DFT results

Calculations on neutral In on the Ga site (site 1 of 5) in a sheet of Ga₅InTeSe₅ (periodic cell with 36 atoms) with HSE06 (remark: doubtful) yield an electron affinity of 3.58 eV.
Calculations on the (112̄0) rhombohedral ZnCd₃S₄ surface [R3m] (slab thickness = 10.1 Å) with HISS yield an electron affinity of 3.79 eV.